We ran rev-vdW-DF2 on a 2D sheet of Ge4S2SeTe (#6) (2L) and found that its electron effective mass is 0.21 electron masses. When a 2D sheet of 4H-CdI2 (#186) (2L) is calculated with PBE+D3(BJ), the electron effective mass is 0.46 electron masses. When Al2GaSe2S (Cm) is calculated with PBE+D3(BJ) (remark: doubtful), the electron effective mass is 0.45 electron masses. When HfGeSi4N8 (Pm) is calculated with GGA-PBE, the electron effective mass is 0.63 electron masses. We ran GGA-PBE on BaSrHf2O6 (P4/mmm) and found that its electron effective mass is 0.49 electron masses. We ran GGA-PBEsol on GaKCs2Cl6 (#216) and found that its electron effective mass is 0.48 electron masses. When Ta2MoWO11 (R3m) is calculated with PBE+D3(BJ), the electron effective mass is 0.72 electron masses. We ran GGA-PBEsol on Zn2Ga2InAlO8 (#6) and found that its electron effective mass is 0.22 electron masses. We ran revTPSS on ordered AlP0.5As0.5 (#160) and found that its electron effective mass is 0.32 electron masses. We ran DFT-LDA on GaAl2As3 (#36) and found that its electron effective mass is 0.29 electron masses. We ran GGA-PBEsol on NaLi3H8N4 (C2) and found that its electron effective mass is 0.52 electron masses. When a 2D sheet of ordered ZrS0.5Se1.5 (#8) (2L) is calculated with r²SCAN+D3(BJ), the electron effective mass is 0.45 electron masses. We ran GGA-PBE on KAgSb2S4 (C2) and found that its electron effective mass is 0.39 electron masses. We ran DFT-LDA on tetragonal perovskite SnSrO3 and found that its electron effective mass is 0.29 electron masses. When GeSb2SeTe3 (#8) is calculated with rev-vdW-DF2 (remark: doubtful: the gap is so narrow that the bands may be inverted), the electron effective mass is 0.13 electron masses. We ran mBJ on CdMg2C3N6 (#12) and found that its electron effective mass is 1.10 electron masses. When CdZn4Mg3S8 (#6) is calculated with DFT-LDA, the electron effective mass is 0.19 electron masses. We ran GGA-PBEsol on Lu4S5O (#5) and found that its electron effective mass is 0.72 electron masses. We ran GGA-PBE on BiIn2Ag3O6 (#12) and found that its electron effective mass is 0.89 electron masses. We ran PBEsol+D3 on ZnPS3 (C2/m) and found that its electron effective mass is 0.28 electron masses. When ScTaO4 (I41md) is calculated with GGA-PBEsol, the electron effective mass is 0.88 electron masses. When NbTaAl2O8 (#8) is calculated with SCAN, the electron effective mass is 1.50 electron masses. We ran rSCAN on a 2D sheet of BiBr3 (#162) (1L nanosheet) and found that its electron effective mass is 0.52 electron masses. We ran r²SCAN on InScSi2O7 (#5) and found that its electron effective mass is 0.55 electron masses. We ran revPBE+D3(BJ) on a 2D sheet of SnGeS2Se2 (#8) (1L nanosheet) and found that its electron effective mass is 0.31 electron masses. We ran GGA-PBEsol on Al2ScYN4 (#1) (remark: doubtful) and found that its electron effective mass is 0.37 electron masses. When Pb5SSe2Te2 (#160) is calculated with PW91, the electron effective mass is 0.13 electron masses. We ran GGA-PBEsol on HfGeSi2O8 (#21) and found that its electron effective mass is 0.54 electron masses. We ran r²SCAN+D3(BJ) on a 2D sheet of Sb2S3 (#166) (3L) and found that its electron effective mass is 0.16 electron masses. When ordered InTe0.5Se0.5 (#31) is calculated with PBEsol+D3(BJ), the electron effective mass is 0.19 electron masses. When ordered Al0.75In0.25As (#215) is calculated with GGA-PBEsol, the electron effective mass is 0.14 electron masses. When a 2D sheet of MoV2O8 (#8) (1L nanosheet) is calculated with r²SCAN+rVV10, the electron effective mass is 1.01 electron masses.